First-principles data

(010) KCl2 surface in C2/m, slab thickness = 8.6 Å by HSE12 => ionization potential 7.06 eV
Sc3AuO6 in P-1, (100) surface, 9.6 Å film by DFT-PBEsol => surface energy 1.39 J/m2
Ga2V3TaC2 in P3m1 by DFT (LDA) => density of states within about 0.4 eV of the Fermi level 0.550 states/eV per atom
BaSb2Ga2O7 in R32 by DFT-r2SCAN => electron effective mass 0.94 m_e
SrHOI in P63mc, Te_I defect, 1/8 substitution by mBEEF (remark: doubtful: it includes the strain energy of another functional's geometry) => substitution energy 2.31 eV
Al4VO7 in Cmcm by DFT-HSE06 => calculated widest gap near the Fermi level 2.936 eV, calculated gap between filled and empty levels 2.325 eV, largest spin moment on one atom 2.433 μB
Au2Y in I4/mmm, Zn_Au defect, 1/18 substitution by DFT-PBEsol => substitution energy 0.83 eV
(11-20) WTaN2 surface in P3m1, slab thickness = 7.5 Å by DFT-HSE06 => ionization potential 3.80 eV
Zn5Pd, (010) thin film, ≈12 Å thick, Zn → Mg substitution at the outermost Zn sites by DFT-HSE06 => work function 3.49 eV
(101) lanthanum oxide bromide surface in P4/nmm, slab thickness = 14.3 Å by DFT-r2SCAN => surface energy 0.84 J/m2
(010) BiMnS2Cl surface in Pnma, slab thickness = 3.8 Å by PBEsol+DMFT (remark: not the ground state) => calculated band gap 2.29 eV
Ir7Rh2 in P-31m, (0001) surface, 13.2 Å film by DFT (LDA) (remark: doubtful: it includes the strain energy of another functional's geometry) => surface energy 3.17 J/m2